Simulation summary

We ran r2SCAN meta-GGA on a neutral Rb interstitial in Rb2MnI6 [Fm-3m] (36-atom cell) and found that its largest atomic shift in the host crystal is 1.539 angstrom.